Calculated properties

Crystal & Symmetry & Case & Theory & Remark & Result \\
\hline
Si(100)-(2×1), with one NH2 and one H on each dimer, and every NH2 on the same side of the row & - & etch step (*Si)2(*SiH)Si(NH2) + HBr(g) → (*Si)2SiBr(NH2) + *SiH2 (HBr breaking the Si-Si dimer bond), 1.18 nm² cell & transition-state theory on RPBE//r2SCAN+rVV10 & r2SCAN+rVV10 missed its lab check on barriers; a higher saddle may lie on the way; a proton is already shared or passed in the adsorbed state & log10 k (k in s⁻¹, reaction from the adsorbed state, 25 °C) -7.4; log10 k (k in s⁻¹, reaction from the adsorbed state, 250 °C) 1.7; log10 k (k in s⁻¹, reaction from the adsorbed state, 600 °C) 6.7 \\
RuAl & Pm-3m & Be diffusion via vacancies, Ru-substitutional, in a pair with V_Ru, rich limits at Δμi = 0 or zero vacancy formation energy, whichever is reached first, without other compounds & PBEsol on r2SCAN geometries & the same calculation in r2SCAN missed its lab check; an upper bound; diffusion in real samples may be far faster & activation energy for diffusion including vacancy formation in the ruthenium-rich limit 3.95 eV; activation energy for diffusion including vacancy formation in the aluminum-rich limit 2.69 eV \\
conversion of Ta(CH3O)5(NH)* to Ta(CH3OH)(CH3O)4N* on N-terminated ε-TaN(10-11) & - & - & rev-vdW-DF2 & - & length of the breaking N-H bond in the transition state 1.37 Å; length of the forming O-H bond in the transition state 1.16 Å; rigid-slab imaginary frequency at the first-order saddle point, given as a positive number 1142 cm^-1; q_ads(TS), net Bader charge -1.48 e; change in forward activation energy on including zero-point energy -0.12 eV \\
Zn-doped γ-InSe (space group R3m), 2% Zn on the In sublattice, 3.4×10²⁰ cm⁻³ & - & bulk, supercell with neutral dopants, site next to 3 Se and 1 In in the lower (−z) half-layer, fixed undoped r2SCAN+rVV10 lattice, Wyckoff site symmetry 3m, spin-orbit coupling omitted & TASK on r2SCAN+rVV10 geometries & not checked against measurements; another form is close in energy, and other methods may prefer it & E_VBM − EF (pristine host, rigid bands, equal hole concentration) 0.248 eV; D(EF) for rigid bands of the pure host at matched hole density 2.3e+21 per eV per cm³ \\
beta-Ga2O3 & - & Zr_{Ga}–Li_{Ga} pair, energetically preferred configuration in each charge state & HSE06 hybrid DFT & the supercell may bias an open shell's anisotropy; not checked against measurements & biaxial strain coefficient of the formation energy, (001) plane, tensile strain positive, charge state q = 0 -193 meV/%; formation energy change per unit tensile strain under [100] uniaxial stress, defect charge 0 -65 meV/% \\
homogeneous gas-phase reaction of the Sn(N(CH3)2)4 precursor with Si2H6 (silylated product Sn(N(CH3)2)3(SiH3), byproduct SiH3N(CH3)2) & - & - & transition-state theory with Eckart tunneling on r2SCAN-D4//ωB97X-D3(BJ) & not checked against measurements & base-10 logarithm of the limiting high-pressure rate constant k∞ in cm³ molecule⁻¹ s⁻¹ at 100 °C -26.6; base-10 logarithm of the limiting high-pressure rate constant k∞ in cm³ molecule⁻¹ s⁻¹ at 200 °C -24.3; base-10 logarithm of the limiting high-pressure rate constant k∞ in cm³ molecule⁻¹ s⁻¹ at 300 °C -22.8; base-10 logarithm of the limiting high-pressure rate constant k∞ in cm³ molecule⁻¹ s⁻¹ at 400 °C -21.7 \\
clean hexagonal La2O3(0001) slab & - & ordered monolayer of the amine C6H7N (R-NH2 → RNH2*, R = phenyl), coverage 4.99 molecules nm⁻², 2 per surface cell & rev-vdW-DF2 & - & mean molecule–substrate bond count 1 per molecule; average adsorbate–substrate bond length d(N–La) 2.90 Å \\
AlN(0001), with three F for every four top Al atoms & - & surface Al atom (bonded to 3 N, and to F of the adsorbate; 1.8 Å below the adsorbate-free surface's top heavy atom) beside intact adsorbed HF, coverage 1.00 per nm² & r2SCAN on r2SCAN+rVV10 geometries & the slab has an unscreened polarization field; partly dissociated, with a bond stretched by over 18%; a bond of the surface opens & initial-state Bader charge of Al (no core hole) 2.43 e; net Bader charge of the core-ionized aluminum atom, core-hole charge included 2.76 e \\
3C-GaP & - & Si_{Ga}–N_{P} pair, charge 0, spin 1/2, about Cs symmetry, nucleus: Ga with 4 P at 2.36 to 2.38 Å, 7.37 Å from the atom with the most spin, mean of 2 alike & DD-PBE0 on HSE06 geometries & probably depends on the cell's size; the isotropic part lacks core polarization & A_iso(⁶⁹Ga) 118 MHz; Ga-69 dipolar hyperfine constant A_dip (A∥ = A_iso + 2A_dip) 2.63 MHz \\
bare (10-10)-oriented ruthenium surface & - & ordered monolayer of the carboxylic acid C13H26O2 (R-COOH → RCOO* + ½ H2, R = dodecyl) & r2SCAN+rVV10 on rev-vdW-DF2 geometries & not checked against measurements; a small difference, which magnifies errors & ΔE per added molecule (3.49 → 4.36 molecules/nm², ΔE < 0 favorable) -3.2 eV \\
reaction Ni(tmeda)Cl2* → NiCl2* + tmeda* on Ni/Si-terminated NiSi(111) precovered with 7.8 Ni per nm² & - & 1.54 nm² cell, tmeda: tetramethylethylenediamine & RPBE//rev-vdW-DF2 & the path may rise further; only an estimate, as no saddle converged; may be bound too weakly, as this method favours another spin & transition-state energy referenced to the vapor-phase reactant -0.52 eV \\
reaction 5 MoCl4(g) + 29/3 SiH3N(CH3)2(g) → Mo5Si3(s) + 20/3 SiHCl3(g) + 29/3 CH3NCH2(g) + 16 H2(g) & - & - & CCSD(T) with measured sublimation enthalpies and rev-vdW-DF2's formation energy of the solid & - & heat of reaction at 298 K (ΔH) -9.84 eV \\
wurtzite GaN & P63mc & V_{N}–B_{Ga} pair, total spin moment of 0 μB in the +3 charge state and 1 μB in the +2 charge state & HSE06 hybrid DFT & one charge is never the lowest (negative U); such values missed their lab check & lattice relaxation energy in charge state +3, starting from the relaxed structure of charge state +2 0.98 eV; Huang–Rhys factor for lattice relaxation after the charge-state change +2 → +3, evaluated in charge state +3 44; effective vibrational quantum ħΩ at charge +3 along the generalized coordinate Q between charge states +3 and +2 20 meV; lattice relaxation energy in charge state +2, starting from the relaxed structure of charge state +3 1.05 eV; Huang–Rhys factor for lattice relaxation after the charge-state change +3 → +2, evaluated in charge state +2 43; effective vibrational quantum ħΩ at charge +2 along the generalized coordinate Q between charge states +3 and +2 22 meV \\
alpha-Al2O3 & R-3c & Si_{Al}–Mg_{Al} pair, energetically preferred configuration in each charge state & HSE06 hybrid DFT & the supercell may bias an open shell's anisotropy; its two charges lie on unlike sites or axes; not checked against measurements & (+1/0) charge transition level above the VBM at -1.5% hydrostatic volume change 0.311 eV; (+1/0) charge transition level above the VBM at +1.5% hydrostatic volume change 0.393 eV; defect level E(+1/0) − Ev, (001) biaxial strain of -2% 0.192 eV; defect level E(+1/0) − Ev, (001) biaxial strain of +2% 0.324 eV; ε(+1/0) − E_VBM for the lowest-energy orientation under [100] uniaxial stress at -1% strain 0.328 eV; ε(+1/0) − E_VBM for the lowest-energy orientation under [100] uniaxial stress at +1% strain 0.347 eV \\
CO/β-Si3N4(10-10) adsorption system, bare surface & - & adsorbed as the whole molecule, 0.76 per square nanometre & r2SCAN+rVV10 & not checked against measurements; a bond of the surface opens & adsorption energy (negative if bound) -1.55 eV \\
PH3(ads) → PH2(ads) + H(ads) on tetragonal MoSi2(110) (Mo/Si termination) & - & - & harmonic transition-state theory on RPBE//rev-vdW-DF2 & - & log10 of the forward rate constant in s⁻¹ at 200 °C 3.9; log10 of the forward rate constant in s⁻¹ at 300 °C 5.3; log10 of the forward rate constant in s⁻¹ at 400 °C 6.3; log10 of the reverse rate constant in s⁻¹ at 300 °C, per site at unit coverages 7.4; reactive sticking coefficient at 300 °C (log10) -2.1 \\
α-cristobalite SiO2(101) with 4.9 single silanols per nm² & - & band of the symmetric Si-C stretch of CH3 bonded to Si (one mode per cell) at the reacting site after the step O-H* + SiMe3(NMe2) → O-SiMe3* + HNMe2, 1.6 nm² cell & r2SCAN+rVV10 & such values missed their lab check in r2SCAN+rVV10; the product may have lower forms; less sure, as it couples to atoms that were held & harmonic vibrational frequency 602 cm^-1; harmonic freq. (deuterated, H → D) 546 cm^-1 \\
gaseous Ni(OH)(hfac) & - & name: (hexafluoroacetylacetonato)(hydroxo)nickel & G0W0@ωB97X-D3(BJ)//ωB97X-D3(BJ) & not checked against measurements & EB of occupied level 43 (numbered from the HOMO, degenerate levels grouped) 26.1 eV; EB of occupied level 44 (numbered from the HOMO, degenerate levels grouped) 30.1 eV; EB of occupied level 45 (numbered from the HOMO, degenerate levels grouped) 33.3 eV; EB of occupied level 46 (numbered from the HOMO, degenerate levels grouped) 38.6 eV \\
clean TiN(100) surface & - & ordered monolayer of the phosphonic acid C7H9O3P (R-PO(OH)2 → RPO3H* + ½ H2, R = benzyl) & r2SCAN+rVV10 on rev-vdW-DF2 geometries & this kind of calculation missed its lab check & surface coverage that minimizes the energy per molecule (out of 3.2, 3.74 and 4.48) 3.74 molecules/nm² \\
a-InGaZnO (In:Ga:Zn = 1:2:1) & - & O atom (bonded to 3 In and 1 Ga at 2.07 to 2.19 Å), quenched structure 7, no defects & r2SCAN with semicore states & such values missed their lab check; a learned potential made the glass & nuclear quadrupole coupling constant C_Q of ¹⁷O 2.28 MHz \\
the aqueous cleavage of the Si-Si bond of SiH2(SiH3)-SiH3 (a cluster model of silicon) by HF2⁻ & - & 2 further explicit waters, etchant at 1 mol/L, associative path & ωB97M-V/SMD//B3LYP-D4 & this method missed its lab check & gas-phase electronic energy term in the Gibbs free energy barrier ΔG‡ at 25 °C 13.2 kJ mol⁻¹; implicit solvation term in ΔG‡ (25 °C) 45.6 kJ mol⁻¹; vibrational zero-point term in the activation Gibbs energy at T = 25 °C -8.4 kJ mol⁻¹; thermal enthalpy contribution to the Gibbs free energy of activation at 25 °C 2.0 kJ mol⁻¹; −TΔS contribution to ΔG‡ at 25 °C 43.6 kJ mol⁻¹ \\
a-InGaZnO (In:Ga:Zn = 4:1:1) & - & O atom (bonded to 2 In, 1 Ga and 1 Zn at 1.91 to 2.21 Å), quenched structure 5, no defects & LAK on r2SCAN geometries & such values missed their lab check; a learned potential made the glass & nuclear quadrupole coupling constant C_Q of ¹⁷O -0.84 MHz \\
amorphous In-Ga oxide (In:Ga = 1:2) & - & O atom (bonded to 2 In and 1 Ga; 2.92 Å from the defect) at an O vacancy holding one H (charge -1; as H on metal; the missing O was bonded to 3 Ga; nearest metals Ga at 1.6 Å, In at 2.2 Å, Ga at 2.3 Å, Ga at 2.9 Å and Ga at 3.4 Å) & r2SCAN meta-GGA & not checked against measurements; a learned potential made the glass; metals trap two of the electrons, and in HSE06 such forms are almost never as stable as charge +1; without the cell's charged background, about 0.2 eV higher per unit of positive charge; with the core hole its sign may differ & O 1s binding energy shift in the initial-state approximation, relative to the O mean in the pristine film -0.30 eV; initial-state oxygen 1s core-electron binding energy minus that of the same atom without the defect -0.12 eV \\
O interstitial near the a-Al2O3/β-Ga2O3(-201) interface & - & 0.7 Å into the β-Ga2O3 from interface 1, bonded to 1 Al + 1 Ga + 1 O at charge +1, bonded to 3 Al at charge -2, Fermi level at the VBM of β-Ga2O3, against O2 molecules & HISS & one site in one model; not checked against measurements & E_form(q = +1) -0.08 eV; E_form(q = 0) 1.69 eV \\
a-InGaZnO (In:Ga:Zn = 2:3:1) & - & O atom (bonded to 1 In and 2 Ga; 2.65 Å from the defect) at an O vacancy holding one H (charge -1; as H on metal; the missing O was bonded to 1 In and 2 Ga; nearest metals Ga at 1.7 Å, In at 1.8 Å, Ga at 2.1 Å, Ga at 3.0 Å and Ga at 3.5 Å) & r2SCAN meta-GGA & not checked against measurements; a learned potential made the glass; the structure isn't a minimum in HSE06; metals trap two of the electrons, and in HSE06 such forms are almost never as stable as charge +1; includes a lasting rearrangement of the glass; without the cell's charged background, about 0.2 eV higher per unit of positive charge; with the core hole its sign may differ & O 1s binding energy shift in the initial-state approximation, relative to the O mean in the pristine film 0.32 eV; initial-state oxygen 1s core-electron binding energy minus that of the same atom without the defect 0.35 eV \\
BCl3 adsorbed on bare IrO2(110) & - & coverage 0.83 per nm², intact & r2SCAN+rVV10 & the thin slab distorts; at best metastable, as a reacted form is lower in r2SCAN+rVV10 & sum of the net atomic Bader charges over the adsorbate 0.45 e; adsorbate-induced work-function shift, Δφ -0.13 eV \\
reaction Ni(CH2CHCH2)(Cp)* → Ni(cyclo[CCHCHCHCH])(CH2CHCH2)* + H* on Ni-terminated δ-Ni2Si(100) (axes b < a < c) precovered with 22.9 Ni per nm² & - & supercell area of 1.05 nm² & harmonic transition-state theory on RPBE//rev-vdW-DF2 & the program warned about an electronic state; may be too fast, as any rise to the separated fragments isn't counted & reactive sticking coefficient at 300 °C (log10) 0.0 \\
Si3H8(ads) → SiH3SiHSiH3(ads) + H(ads) over Cp-precovered (1.9 per nm²) Co/Si-terminated CoSi(100) & - & supercell area of 1.56 nm² & harmonic transition-state theory on rev-vdW-DF2 & this method missed its lab check on clean surfaces' barriers; an adsorbate has partly split; an adsorbed state may be short-lived; it may split as it lands & log10 of the forward rate constant in s⁻¹ at 200 °C 10.4; log10 of the forward rate constant in s⁻¹ at 300 °C 11.0; log10 of the forward rate constant in s⁻¹ at 400 °C 11.4 \\
V_N near the SiO2/GaN(1-100) interface & - & 3.3 Å into the GaN from interface 1, site bonded to 4 Ga & HSE06 hybrid DFT & one site in one model; shallow levels aren't counted & thermodynamically stable charge state for EF at the GaN valence band maximum 3 e; thermodynamically stable charge state at EF = E_CBM in GaN -1 e \\
Rh(C2H4)2(O2C5H7) adsorbed on O-precovered Rh(111) at 10.2 O nm⁻² & - & 1.57 nm² cell, acac: acetylacetonate & rev-vdW-DF2 & includes a transfer of charge that depends on the cell, and is probably overstated & r_max(Rh–C), adsorbate-internal bonds 2.17 Å; r_max(C–C), adsorbate-internal bonds 1.50 Å; r_max(Rh–O), adsorbate-internal bonds 2.03 Å; C–O bond length in the adsorbate 1.29 Å \\
Mo3Si & Pm-3n & vanadium diffusion via vacancies, Mo-substitutional, in a pair with V_Mo, rich limits at Δμi = 0 or zero vacancy formation energy, whichever is reached first, without other compounds & RPBE on r2SCAN geometries & the same calculation in r2SCAN missed its lab check; diffusion in real samples may be far faster & activation energy for diffusion including vacancy formation in the molybdenum-rich limit 4.82 eV; activation energy for diffusion including vacancy formation in the silicon-rich limit 4.42 eV \\
hydroxylated anatase TiO2(001) surface (4.7 terminal OH/nm²) & - & N atom (bonded to 3 C, and to Ti of the surface) of intact adsorbed NEt3, surface coverage 0.78 nm⁻² & r2SCAN on r2SCAN+rVV10 geometries & the real surface's full reconstruction is left out; at best metastable, as a reacted form is lower & initial-state Bader charge of N (no core hole) -1.11 e; net Bader charge of the core-ionized nitrogen atom, core-hole charge included -1.13 e; Bader electron gain ΔN of the adsorbate in response to core ionization (overestimates the transferred charge) 0.18 \\